According to DFT-r2SCAN, ScPtZn2 [Fm-3m] has a per-atom electron population of the occupied Sc(3d) states of 2.3, an EF-referenced center of mass of the occupied Sc 3d partial DOS of -2.14 eV, a per-atom electron population of the occupied Pt(5d) states of 9.2, an EF-referenced center of mass of the occupied Pt 5d partial DOS of -3.43 eV, a per-atom electron population of the occupied Zn(3d) states of 9.9 and an EF-referenced center of mass of the occupied Zn 3d partial DOS of -7.42 eV.
According to DFT-r2SCAN, La2PtCu3Al4 [P-4m2] has a per-atom electron population of the occupied Cu(3d) states of 9.7, an EF-referenced center of mass of the occupied Cu 3d partial DOS of -3.35 eV, a per-atom electron population of the occupied Al(3p) states of 2.4 and an EF-referenced center of mass of the occupied Al 3p partial DOS of -2.69 eV.
At the r2SCAN+rVV10 level, triclinic C8H9I3O2Te [P-1] shows a per-atom electron population of the occupied C(2p) states of 2.8, a C 2p-band center vs. VBM (occupied states) of -5.15 eV, a per-atom electron population of the occupied H(1s) states of 0.7, a H 1s-band center vs. VBM (occupied states) of -5.42 eV, a per-atom electron population of the occupied O(2p) states of 4.1 and an O 2p-band center vs. VBM (occupied states) of -4.79 eV.
At the DFT-r2SCAN level, orthorhombic In2O6W [P212121] shows a per-atom electron population of the occupied O(2p) states of 4.9 and an O 2p-band center vs. VBM (occupied states) of -2.12 eV.